First-principles data

Q: What does r²SCAN give for CaYPd5As2 (P4/mmm)?
A: The real part of the dielectric function at 633 nm is -5.3 and the absorptive part ε2 of the complex permittivity for 633 nm light is 18.

Q: What does r²SCAN+rVV10 give for BaAg2SnSe2S2 (C2)?
A: The formation energy is -0.9 eV per atom.

Task: estimate the r²SCAN+rVV10 result for PbAl2Te4 (P4/nbm).
Answer: calculated lowest direct bandgap including spin-orbit interaction 1.23 eV

Task: estimate the r²SCAN result for Mg3PdPt2 (P4/mmm).
Answer: elastic tensor component C11 220 GPa, elastic tensor component C12 64.8 GPa, elastic tensor component C13 104 GPa, elastic tensor component C33 152 GPa, elastic tensor component C44 79.8 GPa and elastic tensor component C66 59.5 GPa